First-principles data

Formula  Case  Theory  Remark  Result
SiH2I2 adsorbed on Ru/Si-terminated CsCl-type RuSi(110) precovered with 7.2 Cl per nm²  0.97 nm² cell  rev-vdW-DF2  the layer rearranges into a higher form than its reference, and a lower one may exist; an adsorbed state may be short-lived  net Bader charge on the adsorbate 0.26 e; work function change on adsorption -0.63 eV; highest harmonic wavenumber of the adsorbate 2239 cm-1
O$_{3}$* on CH$_{2}$CHCH$_{2}$-precovered Ir(111), 2.9 CH$_{2}$CHCH$_{2}$ nm⁻²  1.03 nm² cell  rev-vdW-DF2  an adsorbed state may be short-lived; it may split as it lands  net Bader charge on the adsorbate -0.94 e; work function change on adsorption 0.45 eV; highest harmonic wavenumber of the adsorbate 756 cm-1
dmap adsorbed on Ni/Si-terminated NiSi(111) precovered with 13.0 Si per nm²  1.54 nm² cell, dmap: 1-dimethylamino-2-propoxide  rev-vdW-DF2  the search may have missed a lower arrangement of the layer  net Bader charge on the adsorbate -0.79 e; work function change on adsorption -1.20 eV; highest harmonic wavenumber of the adsorbate 3040 cm-1
N$_{2}$O on Cp-precovered Ru(0001) (1.9 Cp/nm²)  1.59 nm² cell  rev-vdW-DF2  -  net Bader charge on the adsorbate -1.28 e; work function change on adsorption 0.20 eV; highest harmonic wavenumber of the adsorbate 864 cm-1
CH2OH adsorbed on Rh(211) precovered with 1.7 acac per nm²  1.78 nm² cell, acac: acetylacetonate  rev-vdW-DF2  -  net Bader charge on the adsorbate -0.07 e; work function change on adsorption -0.07 eV; highest harmonic wavenumber of the adsorbate 3311 cm-1
PtF6 adsorbed on Si-terminated PtSi(011) (axes b < a < c) precovered with 3.8 N(CH3)2 per nm²  1.58 nm² cell  rev-vdW-DF2  includes a transfer of charge that depends on the cell, and is probably overstated; an adsorbed state may be short-lived; only a state on top of the layer, and a chemisorbed one may have been missed  net Bader charge on the adsorbate -1.36 e; work function change on adsorption 2.85 eV; highest harmonic wavenumber of the adsorbate 607 cm-1
atomic H adsorbed on Al-terminated γ-TiAl(110) precovered with 8.8 H per nm²  1.37 nm² cell  rev-vdW-DF2  -  net Bader charge on the adsorbate -0.85 e; work function change on adsorption 0.27 eV; highest harmonic wavenumber of the adsorbate 1226 cm-1
CH$_{3}$C(CH$_{2}$)NCCH$_{3}$ on the Al/Cu-terminated (101) facet of the θ phase of CuAl$_{2}$  -  rev-vdW-DF2  -  net Bader charge on the adsorbate -1.74 e; work function change on adsorption (one adsorbate per 1.41 nm²) -0.59 eV; highest harmonic wavenumber of the adsorbate 3023 cm-1